Calculated properties

α-Al2O3 (R-3c), substitutional Y on the Al site next to substitutional Cl on the O site, in its lowest form at each charge by DD-r2SCAN (remark: not checked against measurements) => charge-state transition level (+1/+2) referenced to the VBM 1.26 eV, pressure coefficient of the (+2/+1) transition level relative to the valence band maximum -12 meV/GPa, pressure derivative of the (+2/+1) level depth below the conduction-band minimum 62 meV/GPa
an extra Zr atom in amorphous Ni60Nb40, relaxed from the largest voids, mean over sites by r2SCAN meta-GGA (remark: this method missed its lab check; a learned potential made the glass; other atoms move most in some hops; single hops understate the barrier to diffusion) => energy barrier of the most facile single hop 1.55 eV
OH-terminated amorphous InGaZnO4 (6.9 OH nm⁻²), band of the bend of OH bonded to Al and In (the higher in wavenumber of 2 such; one mode per cell) at the reacting site after the step O-H* + AlMe3 → O-AlMe2* + CH4, 1.2 nm² cell by DFT (PBEsol) (remark: not checked against measurements; one small patch, and a learned potential made the glass; the product may have lower forms) => integrated IR absorption intensity per cell, polarised along the surface normal 67 km/mol
reaction Rh(acac)(cod)* + O* → Rh(CH3C(O)CHC(CH2)O)(cod)* + OH* on Rh(111) precovered with 7.6 O per nm², 1.57 nm² cell, acac: acetylacetonate, cod: 1,5-cyclooctadiene by optB88-vdW//rev-vdW-DF2 (remark: the same calculation in rev-vdW-DF2 missed its lab check on clean surfaces' barriers; the layer has a lower arrangement that the search missed; the layer rearranges into a higher form than its reference, and a lower one may exist; the search may have missed a lower arrangement of the layer; the clean surface's cell may differ in width; it binds differently on the clean surface) => difference in gas-referenced transition-state energy between the covered and clean surfaces (covered − clean) 2.03 eV
α-MoO3, Ar at an interstitial site, with the pure elements as reservoirs by HSE06 hybrid DFT (remark: a lower state may be missing; not checked against measurements) => formation energy with the Fermi level at midgap 4.18 eV, preferred defect charge q with the electron chemical potential at mid-gap 0.00 e, energy of formation for net charge +2 with the electron chemical potential at the VBM 0.78 eV, energy of formation for net charge 0 with the electron chemical potential at the VBM 4.18 eV, energy of formation for net charge -1 with the electron chemical potential at the VBM 7.34 eV
bixbyite Y2O3, vacancy on the Y sublattice next to substitutional N on the O site, charge +1, spin 1/2, on the Y site with 6 O at a mean 2.28 Å, about C1 symmetry, nucleus: O with 4 Y at 2.27 to 2.33 Å, 3.84 Å from the atom with the most spin, mean of 2 alike by r2SCAN on HSE06 geometries (remark: in a test radical the isotropic part was over 25% off the all-electron value) => a_iso(¹⁷O) -2.42 MHz, electron–nuclear dipolar coupling constant T for ¹⁷O (A∥ = A_iso + 2T) -1.26 MHz
the reaction cyclo[C(CH3)CH(Si)CHCHCH]* → (MeCp)* + Si* on Sc/Si-terminated ScSi(010) (axes c < a < b) by rev-vdW-DF2 (remark: not checked against measurements) => ΔEr (each adsorbed species calculated separately) -1.51 eV
In-Ga-O in the amorphous phase (In:Ga at. ratio 1:2), O atom (neighbours Ga at 1.85 Å (which has 5 O), Ga at 1.91 Å (6 O), In at 2.07 Å (6 O)), defect-free, quenched sample 1, 1 eV broadening, energy scale calibrated to ZnO's measured peak by r2SCAN with a full core hole (remark: such values missed their lab check; a learned potential made the glass) => X-ray absorption peak energy Ep (O K edge, 5th of 5 peaks) 544.8 eV
α-cristobalite SiO2(101) with a single-silanol density of 4.9 nm⁻², band of the bend of OH bonded to Hf and Ta (mixed with the Hf-O stretch of O bonded to Hf and Ta; the lower in wavenumber of 2 such; one mode per cell) at the reacting site after the step Ta-O-H* + HfCl4 → Ta-O-HfCl3* + HCl (earlier: TaCl5 binds at O-H and loses Cl as HCl, then H2O replaces the grafted group's Cl with OH, releasing HCl (four times)), 1.6 nm² cell by DFT (PBEsol) (remark: not checked against measurements; the product may have lower forms) => integrated IR absorption intensity per cell, polarised along the surface normal 26 km/mol
gas-phase ligand exchange Ni(acac)2 + SiH(CH3)3 → NiH(acac) + Si(CH3)3(OC(CH3)(CHC(CH3)(O))), acac: acetylacetonate by transition-state theory with Eckart tunneling on ωB97M-V//ωB97X-D3(BJ) (remark: not checked against measurements; a ground state's spin is unsure) => log10(k∞/cm³ molecule⁻¹ s⁻¹) at 100 °C -25.9, log10(k∞/cm³ molecule⁻¹ s⁻¹) at 200 °C -23.8, log10(k∞/cm³ molecule⁻¹ s⁻¹) at 300 °C -22.4, log10(k∞/cm³ molecule⁻¹ s⁻¹) at 400 °C -21.5
a single Rh adatom on W(100) by transition-state theory on RPBE with r2SCAN+rVV10's prefactor (remark: the same calculation in r2SCAN+rVV10 missed its lab check on barriers) => hop frequency per pathway in the easiest direction at 25 °C 0.011 s⁻¹, hop frequency per pathway in the easiest direction at 100 °C 8.0 s⁻¹, hop frequency per pathway in the easiest direction at 250 °C 15000 s⁻¹, hop frequency per pathway in the easiest direction at 400 °C 940000 s⁻¹
hydroxylated monoclinic HfO2(-111), with 2.3 terminal OH and 2.3 bridging OH per nm², surface Hf atom (bonded to 6 O, and to O of the adsorbate; 1.6 Å below the adsorbate-free surface's top heavy atom) beside the adsorbed product of the step O-Zr(C5H5)(NMe2)2* + H2O → O-Zr(C5H5)(NMe2)(OH)* + HNMe2 (earlier: ZrCp(NMe2)3 binds at O-H and loses NMe2 as HNMe2), coverage 0.76 per nm² by PBEsol ΔSCF on r2SCAN+rVV10 geometries (remark: its lab check passed, but had no case like this; its calibration, in a metal, may not carry over; the product may have lower forms; less sure for a transition metal in a compound) => Hf 4f7/2 core-level binding energy (CLBE, from the surface's pre-adsorption vacuum level, aligned to one measured peak) 21.12 eV
tetragonal P42/nmc Hf0.5Zr0.5O2 with C occupying 3.12% of anion sites and compensating V_O on 3.12% of O sites, stress-free, one quasi-random Hf16Zr16C2O60 cell by DFT (PBEsol) (remark: not checked against measurements) => ⟨ε∞⟩ 5.68
monoclinic ZrO2 (P21/c), F on O's site next to Nb on Zr's site, charge +1, spin 1/2, on the O site with 3 Zr at a mean 2.09 Å, about C1 symmetry by r2SCAN on HSE06 geometries => sum of F atomic spin populations 0.03 electrons, sum of Nb atomic spin populations 0.76 electrons, sum of O atomic spin populations 0.16 electrons, sum of Zr atomic spin populations 0.05 electrons
anatase (TiO2), substitutional Co on the Ti site, net spin 3 μB at charge +2 and 2 μB at charge +1, in a metastable form at charge +1 by HISS (remark: the same atoms are lower as another defect; the spin is unsure; the carrier changes its orbital on the way; the host also self-traps holes; such barriers missed their lab check, and real ones can be far lower) => Marcus barrier for hole capture in charge state +1 0.03 eV
(10-10) surface of AlN, otherwise clean, reaction N2H4(g) + H* → N2H3* + H2(g) (exchange with a surface group; the molecule's H atom bonds to the surface group's H atom, and the rest of the molecule stays on the surface) at a surface Al atom, 1.23 nm² cell by r2SCAN+rVV10 (remark: the saddle covers only a later part of the step; the saddle may be that of another motion) => H–H separation in the transition state (bond formed in the reaction) 0.77 Å, TS bond length of the scissile N-H bond 2.50 Å, TS bond length of the scissile Al-H bond 3.66 Å, lower limit of the transition-state imaginary vibrational frequency 237 1/cm
Si–Si bond oxidation by H2O2 in water (Si(OH)3-Si(GeH3)3 cluster model of SiGe), 3 further explicit waters, etchant at 1 mol/L, multistep oxidation by ωB97M-V/SMD//B3LYP-D4 (remark: this method missed its lab check; the change with temperature is unreliable) => free energy of activation ΔG_act (80 °C, max. rise from reactants or any prior minimum) 110.6 kJ mol⁻¹, log10(k_Eyring/s⁻¹) per bond at 80 °C with 1 mol/L etchant -3.5
GdScO3 crystallized in a perovskite lattice, (110) film at 0% biaxial strain, space group P-1, pseudocubic axes a ≤ b by DFT (PBEsol) (remark: the same calculation in r2SCAN+rVV10 missed its lab check; r2SCAN+rVV10 missed a lab check of how strain shifts anatase's soft mode) => ω_soft (E ∥ a) 164 1/cm, frequency of the soft mode polarized along b 120 1/cm, soft-mode frequency along the c axis 164 1/cm, fractional soft-mode contribution to ε_ion along a 0.26, proportion of the ionic dielectric response along b arising from the soft phonon 0.60, fractional soft-mode contribution to ε_ion along c 0.27
rs-AlN with 12.5 cation% In and 12.5 cation% Y, stress-free, one quasi-random Al36In6Y6N48 cell by r2SCAN+rVV10 (remark: this method missed its lab check) => E − Ewz 403.2 meV per formula unit
zinc-blende InP (F-43m), P antisite on the In site next to substitutional Be on the In site, charge +1, atom: P with 4 P at 2.24 to 2.26 Å, part of the defect by r2SCAN meta-GGA => P Bader charge q (ground state) 0.05 e, change in P Bader charge relative to the perfect crystal 0.87 e
second intermediate in the aqueous oxidation of the Si-H bond of SiH(GeH3)(OH)-H (a cluster model of SiGe) by peracetic acid, 3 further explicit waters, etchant at 1 mol/L, multistep oxidation; at this point: adduct by ωB97M-V/SMD//B3LYP-D4 => WBI(Si–H_leaving) 0.92, IAO charge on the central Si atom 0.84 e, net atomic charge of the leaving H from IAO population analysis -0.16 e
dissociation of adsorbed SiH2I2 into SiH2I* and I* on the Ni/Si-terminated (111) surface of NiSi at an I precoverage of 5.2 nm⁻², 1.16 nm² cell by harmonic transition-state theory on r2SCAN+rVV10//rev-vdW-DF2 (remark: the same calculation in rev-vdW-DF2 missed its lab check on clean surfaces' barriers; the layer rearranges into a higher form than its reference, and a lower one may exist; an adsorbed state may be short-lived; the surface itself rearranges) => log10 of the backward rate constant in site⁻¹ s⁻¹ at 300 °C and unit coverages -0.4
bare Ru(0001), band of the Zn-C stretch of CH2 bonded to C and Zn (one mode per cell) at the reacting site before the step ZnEt* → Zn* + Et* (earlier: ZnEt2 dissociates at its bond to Et), 1.0 nm² cell by r2SCAN+rVV10 => ⟨d⟩ of the stretching bonds 1.961 Å, longitudinal Cartesian force constant between the bonded atoms 9.2 eV/Å²
polar Pca2₁ phase of HfO2 with 3.12 cat.% Y and H on 1.56% of anion sites, stress-free, one quasi-random Hf31YO63H cell, lowest unconstrained path found for polarization reversal in 32 formula units by r2SCAN meta-GGA (remark: not checked against measurements) => energy barrier to polarisation reversal, ΔEb 65.8 meV per formula unit
surface step Si3H8* → SiH3SiH2* + SiH3* on Si-terminated tetragonal WSi2(112) with a preadsorbed CO coverage of 9.6 nm⁻², 1.24 nm² cell by optB88-vdW//rev-vdW-DF2 (remark: the same calculation in rev-vdW-DF2 missed its lab check on clean surfaces' barriers; the surface itself rearranges; the layer rearranges into a lower form than its reference; the layer has a lower arrangement that the search missed; counts from the reactant's rearranged layer; the search may have missed a lower arrangement of the layer; may include a further rebuilding of the surface; the layer is metastable; a lower path may have been missed; no saddle, and the path may rise further) => barrier along the proposed path, relative to the adsorbed reactant 2.77 eV
hydroxylated wurtzite ZnO(10-10), with 3.0 terminal OH, 3.0 bridging OH and 3.0 H2O per nm², C atom (in C2H5Zn; bonded to 2 H, C and Zn) of the adsorbed product of the step O-H* + ZnEt2 → O-ZnEt* + C2H6, coverage 0.75 per nm² by PBEsol ΔSCF on r2SCAN+rVV10 geometries (remark: not checked against measurements; the product may have lower forms) => C 1s binding energy shift referenced to C bonded to 2 H, C and Zn in gaseous diethylzinc -1.05 eV
α-quartz GeO2, substitutional Y on the Ge site next to substitutional Y on the Ge site, charge -1, spin 1/2, about C1 symmetry, nucleus: O with 2 Ge at 1.73 to 1.80 Å, 2.53 Å from the atom with the most spin by PBEsol on HSE06 geometries (remark: this charge is never the stable one) => a_iso(¹⁷O) 5.45 MHz, electron–nuclear dipolar coupling constant T for ¹⁷O (A∥ = A_iso + 2T) -13.1 MHz, e²qQ/h for ¹⁷O -6.93 MHz, local spin population from Voronoi analysis 0.076 electrons
amorphous In2O3, O atom (neighbours In at 2.09 Å (which has 4 O), In at 2.22 Å (6 O), In at 2.24 Å (6 O), In at 2.45 Å (6 O)), defect-free, quenched sample 7 by HSE06 ΔSCF on r2SCAN geometries (remark: not checked against measurements; a learned potential made the glass) => O 1s core-level binding energy shift relative to the O average in the defect-free film 0.11 eV
the reactant complex of the gas-phase ligand exchange Nb(CH3)Cl4 + Al(CH3)3 → Nb(CH3)2Cl3 + Al(CH3)2Cl, singlet by ωB97X-D3(BJ) => entropy with respect to the infinitely separated reactants (298 K, 1 bar) -159.0 J/(mol K), Σq_Hirshfeld (atoms of reactant 1) 0.23 e
gaseous Si(OH)2(OMe)2, name: dihydroxydimethoxysilane by binary-encounter-Bethe (BEB) theory on G0W0 levels//ωB97X-D3(BJ) (remark: not checked against measurements) => electron energy E_max at peak ionization cross section 86 eV
sandwich of non-crystalline HfO2 between TaN(001) slabs (oxygen content raised by 4.8 atoms per nm²), N atom (bonded to 1 Ta at 1.90 Å and 2 Hf at 2.19 Å; 0.1 Å from the defect's centre; 1.9 Å into the amorphous HfO2 from the electrode's outer plane) at an O vacancy (2.0 Å into the amorphous HfO2 from the electrode's outer plane) in a stack by LAK ΔSCF on r2SCAN geometries (remark: atoms' shifts narrowly missed their lab check; one small model of the interface; the stack has a lower, rebuilt form; includes a wider rearrangement of the stack; atoms move off their sites) => N 1s BE (vs. EF, calibrated to one measured line) 396.25 eV, N 1s core-electron binding energy (CEBE) minus its mean inside the electrode without the defect -1.72 eV
rearranged hydroxylated (OH-terminated) hexagonal La2O3(0001) surface at an adsorbed HCl coverage of 5.0 nm⁻², removal of one surface atom as H2O(g), 1.20 nm² cell by RPBE//r2SCAN+rVV10 (remark: not checked against measurements; a rebuilt layer, which a real surface needn't reach; an upper bound) => removal energy at the easiest site found, with any ligands taken from the surface 1.03 eV